Simulation summary

TASK on r2SCAN geometries gives a 3C-SiC crystal (F-43m) with 3.0×10²¹ vanadium atoms per cubic centimeter incorporated on 6.25% of its silicon sites (ordered doping, neutral -42m-symmetry centers, lattice parameters constrained to undoped r2SCAN values, excluding spin-orbit coupling) (remark: not checked against measurements; another form is close in energy, and other methods may prefer it) a mean energy of the second-lowest minority-spin V d level in the conduction band above the valence band edge of 4.74 eV, a bottom of the second-lowest minority-spin V d level in the conduction band above the valence band edge of 4.45 eV, a second-lowest minority-spin V-d level in the conduction band, top edge vs. VBM of 5.09 eV, a filling of the second-lowest minority-channel V d resonance in the conduction band of 0.0 % and a fraction on V of the second-lowest minority-spin V d level in the conduction band of 50 %.